Simulation summary

| compound | space group | functional | result |
|---|---|---|---|
| Lu₂CuB₄O₁₀ | P2₁/c | r2SCAN meta-GGA | site-resolved magnetic moment (Cu) 0.68 μB |
| CaSb₆S₈I₄ | P1̄ | r²SCAN+rVV10 | first-neighbor distance r(Sb–S) 2.46 Å; first-neighbor distance r(Ca–S) 2.83 Å; first-neighbor distance r(Sb–I) 3.00 Å |
| SmRhSn | P6̄2m | r2SCAN meta-GGA | absorption cross section per particle volume (C_abs/V) for a small sphere immersed in water, 400 to 700 nm 12 μm²/μm³; absorption cross section per particle volume (C_abs/V) for a small sphere immersed in water, 700 to 1350 nm 5.6 μm²/μm³ |
| Ba₂EuTaO₆ | R3̄ | r2SCAN meta-GGA | μ0M 0.45 T |
| CaNiCN | P4/nmm | r2SCAN meta-GGA | real part of the relative permittivity at 633 nm 4.2; imaginary part of the relative permittivity at 633 nm 5.3 |
| Cu2InF6 | Pnnm | r²SCAN + spin-orbit coupling | orbital contribution to the Cu magnetic moment with spins oriented along the c axis 0.032 μB; orbital magnetic moment of copper with spins along the a axis 0.055 μB |
| Sc₄AsPSe₂ | P2/m | r2SCAN meta-GGA | D(EF) 0.42 per eV per atom |
| CaSc₂HfS₆ | R3 | r2SCAN meta-GGA | E above hull 53 meV/atom; cohesive energy of the solid 5.50 eV atom⁻¹; theoretical density 3.74 g/cm³; formation energy per atom including spin-orbit coupling -2.081 eV atom⁻¹ |